Simulation summary

CaCu2O4 (I41/amd) was studied in r2SCAN+U, where its formation energy equals -1.35 eV/atom.